First-principles data

At the r2SCAN level, CuCaSr3 [Pm-3m] shows a perceptual lightness L* of 87, an a* value of -3, a b* value of 15 and a chroma C* of 15. According to r2SCAN, Ga5Au2Sr [Immm] has a Drude plasma frequency of 5.17 eV, a Fermi velocity vF (rms) of 8.25 ×10⁵ m/s, an interconnect figure of merit ρλ of 15.6 ×10⁻¹⁶ Ω m², a lowest free-carrier plasma energy of 4.58 eV, a ħω_p (max) of 5.81 eV and an electrical resistivity times electron mean free path (ρ·λ) for transport along the best axis of 12.4 ×10⁻¹⁶ Ω m². According to r2SCAN+rVV10, indium(I) sulfide [P31m] has a g(EF) of 0.11 per eV per atom. According to r2SCAN, SrIrSi [P213] has a nearest-neighbour Ir–Si distance of 2.33 Å and a nearest-neighbour Sr–Ir distance of 3.05 Å. According to r2SCAN, Mg2Ir5BeB2 [P4/mbm] has a real dielectric function ε1(633 nm) of -1.3 and an imaginary part of the dielectric function at 633 nm of 12. At the r2SCAN+rVV10 level, InCe2K2S6 [C2/m] shows a principal component of the electric field gradient at the potassium site of -1.75 ×10²¹ V/m², a K quadrupolar asymmetry parameter ηQ of 0.04, an absolute value of the nuclear quadrupole coupling constant of potassium of 2.55 MHz, a max. NQR freq. (K) of 1.28 MHz, a principal component of the electric field gradient at the indium site of -5.35 ×10²¹ V/m² and an In quadrupolar asymmetry parameter ηQ of 0.14. At the r2SCAN level, Ga4Pd3RhLa2 [P-4m2] (remark: metallic, and in good metals electrons carry most of the heat) shows a K/G of 4.45, a longitudinal wave velocity of 4.16 km s⁻¹, a shear sound velocity of 1.73 km s⁻¹, an average acoustic velocity of 1.96 km s⁻¹, a Debye temperature θD of 217 K and a minimum phonon thermal conductivity of 0.59 W/m·K. According to r2SCAN, Ca4SiN4 [P-1] has a shear elastic modulus of 44.5 GPa, an E-modulus of 116 GPa, a ν of 0.31, a ρ_calc of 3.12 g/cm^3, a bulk modulus of 99.1 GPa and an A^U of 2.8. According to r2SCAN, Co2Ni3Rh2 [C2/m] has an atomic volume of 11.8 Å³/atom. At the r2SCAN level, SnAgYSr [F-43m] shows an average Bader charge of Sr of 1.29 e, an average Bader charge of Y of 1.56 e, an average Bader charge of Ag of -1.09 e and an average Bader charge of Sn of -1.77 e. According to r2SCAN, Sn3ZnNa2 [Cm] has a real dielectric function ε1(633 nm) of 9.1 and an imaginary part of the dielectric function at 633 nm of 24. According to r2SCAN, Y2In3Si2 [C2/m] has an absorption cross section per unit volume of a small sphere in water from 400 to 700 nm of 12 μm²/μm³ and an absorption cross section per unit volume of a small sphere in water from 700 to 1350 nm of 3.9 μm²/μm³.